First-principles data

crystal, space group, system, theory, remark, result
FeCo₈Ni, "Pm, No. 6", "Zn on the Fe site, 1 out of 4", r²SCAN, -, density of states within about 0.4 eV of the Fermi level 0.808 states/eV per atom; spin polarisation near the Fermi level -69.23 %; net spin moment of the cell 67.43 μB; largest spin moment on one atom 2.899 μB
A15 Nb3Sn, Pm-3n, "Li substituting for Nb, 1 in 24", r²SCAN, -, density of states within about 0.4 eV of the Fermi level 0.932 states/eV per atom
Mn3Fe3Pt2Ni2, P4mm, -, AM05, -, density of states within about 0.4 eV of the Fermi level 1.011 states/eV per atom; spin polarisation near the Fermi level -8.65 %; largest spin moment on one atom 3.480 μB
Ca₂Au₂PSb, "P3m1, No. 156", "S on the Sb site, 1 out of 9", SOGGA11, -, density of states within about 0.4 eV of the Fermi level 0.306 states/eV per atom
La₃TiBi₅, "P6₃/mcm, No. 193", "K on the La site, 1 out of 12", r²SCAN, doubtful, density of states within about 0.4 eV of the Fermi level 0.373 states/eV per atom
Cu₂NiPd₄, "C2/m, No. 12", -, r²SCAN, -, density of states within about 0.4 eV of the Fermi level 0.748 states/eV per atom; spin polarisation near the Fermi level -33.44 %; largest spin moment on one atom 1.034 μB; energy of mixing from Cu2Pd5 and Cu2Ni5 in the C2/m structure -10.74 meV/atom
Sr₂Au₃Ga₄Bi, "P4̄m2, No. 115", "neutral Ga vacancy defect (site 1 of 3), 30-atom host supercell", r2SCAN+D4, -, density of states within about 0.4 eV of the Fermi level 0.412 states/eV per atom
B2 rhodium aluminide, -, "Sb on the Al site, 1 out of 16", WC, -, density of states within about 0.4 eV of the Fermi level 0.474 states/eV per atom
V₃S₄ (trivanadium tetrasulfide), "P6₃/m, No. 176", "Br on the S site (4-fold site), 12.5% Br substitution", SCAN+rVV10, -, density of states within about 0.4 eV of the Fermi level 0.398 states/eV per atom
YMn2Al2C, P4/mmm, "neutral Al vacancy, 24-atom cell", AM05, -, density of states within about 0.4 eV of the Fermi level 0.640 states/eV per atom; spin polarisation near the Fermi level -19.97 %; net spin moment of the cell 9.675 μB; largest spin moment on one atom 1.560 μB
Hf₃ZrSe₇Te, "P3m1, No. 156", "neutral Hf vacancy defect (site 2 of 3), 36-atom host supercell", r²SCAN, -, density of states within about 0.4 eV of the Fermi level 0.304 states/eV per atom
RhAg3Zn4, P4/mmm, -, PBEsol, -, density of states within about 0.4 eV of the Fermi level 0.255 states/eV per atom
YRhPdIn, "F4̄3m, No. 216", -, HISS, -, density of states within about 0.4 eV of the Fermi level 0.512 states/eV per atom
AgCuZn2, I-4m2, -, MGGAC, -, density of states within about 0.4 eV of the Fermi level 0.209 states/eV per atom
Ti₂Ni₂Cu₂InAl, "P4̄m2, No. 115", -, PBEsol, -, density of states within about 0.4 eV of the Fermi level 0.518 states/eV per atom
Hf₂MoPt, "Fm3̄m, No. 225", "Zr on the Hf site, 25% Zr substitution", LDA, -, density of states within about 0.4 eV of the Fermi level 0.469 states/eV per atom
CuMn₄GaSe₈, "I4̄m2, No. 119", -, r2SCAN+rVV10, -, density of states within about 0.4 eV of the Fermi level 0.357 states/eV per atom; spin polarisation near the Fermi level 93.37 %; largest spin moment on one atom 4.083 μB
TaRhNi₄, "F4̄3m, No. 216", "neutral Ta vacancy defect, 24-atom host supercell", PBEsol+SOC, -, density of states within about 0.4 eV of the Fermi level 1.526 states/eV per atom; net spin moment of the cell 0.585 μB; largest spin moment on one atom 0.033 μB
Mo₂PtAl₉, "R3, No. 146", "Ga on the Al site (site 3 of 5), 1 out of 36", PBEsol, -, density of states within about 0.4 eV of the Fermi level 0.405 states/eV per atom
RhPtNiAl₃, "P4mm, No. 99", "Cd on the Al site (next to 6 Al, 4 Pt and 4 Rh), 1 out of 12", r2SCAN+rVV10, -, density of states within about 0.4 eV of the Fermi level 0.357 states/eV per atom
LaAlO, "P4/nmm, No. 129", -, r²SCAN, -, density of states within about 0.4 eV of the Fermi level 0.426 states/eV per atom
La₃GeSe₂, "Immm, No. 71", "neutral native La interstitial, 30-atom host supercell", HSE06, -, density of states within about 0.4 eV of the Fermi level 0.371 states/eV per atom
Nb₅Se₄, "I4/m, No. 87", "Br on the Se site, 1 out of 12", OFR2, -, density of states within about 0.4 eV of the Fermi level 0.575 states/eV per atom
Hf₂CSb, "R3̄m, No. 166", "N on the C site, 1 out of 7", r2SCAN+SOC, -, density of states within about 0.4 eV of the Fermi level 0.486 states/eV per atom